Calculated properties

Task: estimate the DFT-PBEsol result for D0a NbNi3 ((001) biaxial strain, ε = -3%).
Answer: calculated band gap 0.00 eV